Q: What does r2SCAN+D3(BJ) give for NbTiMoS6 in P3m1?
A: The lattice parameter along the a axis is 3.276 Å, the c-axis lattice parameter is 18.08 Å, the density ρ is 4.240 g/cc, the average nearest-neighbour interatomic distance is 2.433 Å, the minimum distance from Ti to its nearest neighbors is 2.417 Å and the maximum first-shell bond length around titanium is 2.418 Å.

Task: estimate the HISS result for C$_{13}$H$_{10}$N$_{4}$O$_{5}$ in C2 (+3% biaxial strain in the (010) plane).
Answer: calculated lowest direct bandgap 3.508 eV